When monoclinic ordered Sc₀.₇₅Al₀.₂₅N in #12 (+1.5% (001) biaxial strain) is calculated with B3LYP, the calculated band gap E_g is 1.8 eV.
We ran r2SCAN on rhombohedral ordered HgS₀.₄Se₀.₂Te₀.₄ in #160 and found that its lowest zone-centre optic mode frequency (negative when imaginary) is 14.97 cm^-1.